NbTaSi4 in Amm2, No. 38
functional: DFT (PBEsol)
atomic volume: 14.7 Å^3/atom